| Formula | Space group | Case | Method | Density of states within about 0.4 eV of the Fermi level [states/eV per atom] |
|---|---|---|---|---|
| MoCrC | P3m1 | neutral Cr vacancy, 27-atom cell | HSEsol | 0.451 |
| CaPt2AlSi | P4/nmm | - | r²SCAN+SOC | 0.505 |